Computed values

We ran RPBE on r2SCAN geometries on an additional silicon atom in the amorphous Ru70Ta30 matrix (relaxation started from the biggest holes in the network, averaged over sites) (remark: not checked against measurements; a learned potential made the glass) and found that its heat of solution relative to bulk Si is -1.22 eV.